Simulation summary

compound  symmetry  functional  remark  net magnetic moment μ [μB per atom]
Tl4SrV2O8  C2  r2SCAN+rVV10  -  0.00
SrBi2Po4  R-3m  r²SCAN  -  0.00
monoclinic LiCdBS3  Cc  r²SCAN  -  0.00
Ti2ZnB2  I41/amd  r²SCAN  -  0.00
rhombohedral NiFe2TiO6  R3  r2SCAN+U  -  0.20
monoclinic bismuth tantalate  P2_1/c  r²SCAN  -  0.00
Sr4Au3  I-43d  r²SCAN  -  0.00
K2In2SnO6  C2/m  HSE  -  0.00
Co3Cu2Be3Si  I4mm  r²SCAN  the magnetic order is undecided  0.00
cubic cesium hexabromotungstate(IV)  Fm-3m  r2SCAN+rVV10  -  0.00
Ag4(PO4)I  P21/m  r²SCAN  -  0.00
monoclinic Ba2HgO2I2  C2/m  r2SCAN+rVV10  -  0.00
defect stannite cadmium indium telluride  -  r2SCAN+rVV10  -  0.00
monoclinic thallium zirconium chloride  P2_1/c  r2SCAN+rVV10  -  0.00
NaScTi2O6  P21/m  r²SCAN  -  0.00
hexagonal HfSe  P-6m2  GGA-PBE  -  0.00
alpha-calcium pentafluoroaluminate  -  r²SCAN  -  0.00
orthorhombic Zn2Os(CN)6  Immm  r2SCAN+rVV10  -  0.00
rhombohedral LiZrS2  R-3m  r2SCAN+rVV10  -  0.00
rhombohedral CaZnP2  R-3m  r²SCAN  -  0.00
tetragonal Bi2Zn5S8  P-4m2  r2SCAN+rVV10  -  0.00
LiNi2ZnB2  Amm2  r²SCAN  -  0.00
R-niobium(V) oxide  C2/m  r2SCAN+rVV10  -  0.00
tetragonal ordered Ta0.25Nb0.75BO4  P-4m2  r²SCAN  -  0.00